1. SrPd2Al9 in I41/amd, (100) surface, ending in half a plane of SrPdAl over 2 Al: r²SCAN surface formation energy 0.95 J m⁻²
2. tetragonal Ba3Ti2S7(101) slab in I4/mmm, No. 139, half a plane of S termination above TiS, S and Ba: r²SCAN scalar surface stress ½ Tr f (positive if tensile) 0.3 N/m
3. monoclinic TeSe4 in Cc, No. 9: r2SCAN+rVV10 energy per unit area required to peel a layer from the bulk 13.0 meV Å⁻², exfoliation energy E_exf 64 meV atom⁻¹, E_exf (lower-energy stacking) 16.0 meV Å⁻²
4. hexagonal La2PdAs2(10-12) slab in P6_3/mmc, No. 194, La termination above half a plane of Pd and As: r2SCAN+rVV10 change in distance of the outermost La atoms from the slab midplane on relaxation -0.17 Å
5. orthorhombic Cd2ZnSe3 in Imm2, No. 44, cadmium self-interstitial (Cd_i): HSE06 (remark: further charges may be stable) transition level ε(+2/+1) measured from the VBM 1.64 eV, transition level ε(+2/+1) measured down from the CBM 0.07 eV, transition level ε(+1/0) measured from the VBM 1.69 eV, transition level ε(+1/0) measured down from the CBM 0.02 eV
6. monoclinic Ca3Zn2Al4(100) slab in C2/m, No. 12, Ca termination above Al and, on the other side, Zn termination above Al: r²SCAN average surface formation energy 0.89 J m⁻², mean direction-averaged surface stress (tensile positive) 0.3 N/m
7. bixbyite indium(III) oxide in Ia-3, No. 206, vacancy-zirconium pair (VIn–ZrIn): HSE06 (remark: shallow levels aren't counted) min. stable charge state -2 e
8. delta′-strontium metasilicate in P2_1/c, No. 14, substitutional nitrogen impurity at the oxygen site (NO), on the 4e position, fractional coordinates 0.32, 0.06, 0.54: r2SCAN with HSE06 band edges transition level ε(+3/+2) measured from the VBM 0.75 eV, transition level ε(+3/+2) measured down from the CBM 5.75 eV, transition level ε(0/-1) measured from the VBM 2.22 eV, transition level ε(0/-1) measured down from the CBM 4.28 eV
9. Cu3GaAl2Se6 in C2, Ga on Cu's site, site 2a at 0 0 0: r2SCAN with HSE06 band edges no. of unpaired electrons for defect charge +2 0.00, no. of unpaired electrons for defect charge +1 1, no. of unpaired electrons for defect charge 0 0.00
10. monoclinic BiSb3S6(10-1) slab in P2_1/m, No. 11, Sb termination above S and S: r2SCAN+rVV10 change in distance of the outermost Sb atoms from the slab midplane on relaxation -0.10 Å
11. Ba2SrO3 in Immm, Ba vacancy: r2SCAN with HSE06 band edges FWHM at 300 K of the luminescence from electron capture by a centre of charge -1 0.53 eV
12. orthorhombic Sr3TeS2 in Immm, No. 71, substitutional nitrogen impurity at the tellurium site (NTe): r2SCAN+rVV10 with HSE06 band edges no. of unpaired electrons for defect charge +1 2, no. of unpaired electrons for defect charge 0 1, no. of unpaired electrons for defect charge -1 0.00
13. C12H12CdI2N6 in P-1, (010) surface, ending in H over C and NH2, from the bulk band edges: r2SCAN+rVV10 ionization energy 5.16 eV
14. cubic magnesium nitride in Ia-3, No. 206, substitutional silicon impurity at the nitrogen site (SiN), site 8a: 0 0 0: HSE06 (remark: further charges may be stable) transition level ε(+3/0) measured from the VBM 1.66 eV, transition level ε(+3/0) measured down from the CBM 1.10 eV, transition level ε(0/-1) measured from the VBM 2.03 eV, transition level ε(0/-1) measured down from the CBM 0.72 eV
15. Ba3Bi2(PO4)4 in C2/c, Cl on O's site, site 8f at 0.07 0.09 0.05: HSE06 transition level ε(+1/-1) measured from the VBM 4.09 eV, transition level ε(+1/-1) measured down from the CBM 1.44 eV
16. trigonal copper(I) phosphate(10-12) slab in P-3m1, No. 164, 2 O (out of Cu2O2) termination above Cu, P, half a plane of O, 2 Cu (out of Cu2O2) and O: r²SCAN change in distance of the outermost O atoms from the slab midplane on relaxation 0.88 Å